First-principles data

Q: What does r2SCAN give for Al2In2AsSb3 in C2, monoclinic?
A: The average distance from In to its 4 nearest neighbors is 2.786 Å and the average distance from Al to its 4 nearest neighbors is 2.624 Å.

Q: What does r2SCAN give for Ga2AlIn5N8 in P1, triclinic?
A: The average distance from In to its 4 nearest neighbors is 2.159 Å.

Task: estimate the HSE06 result for InGa2AlP2As2 in Cm, monoclinic.
Answer: average distance from In to its 4 nearest neighbors 2.559 Å and average distance from Ga to its 4 nearest neighbors 2.434 Å

Q: What does r2SCAN give for Mg4InGaSb2N8 in Pm?
A: The average distance from In to its 4 nearest neighbors is 2.149 Å and the average distance from Ga to its 4 nearest neighbors is 1.984 Å.

Q: What does PBEsol give for In2SbAlP3As in Pm?
A: The average distance from In to its 4 nearest neighbors is 2.594 Å and the average distance from Sb to its 4 nearest neighbors is 2.678 Å.

Task: estimate the r²SCAN+D3(BJ) result for Sc3InO4Cl2Br2 in Fmm2.
Answer: average distance from In to its 4 nearest neighbors 2.210 Å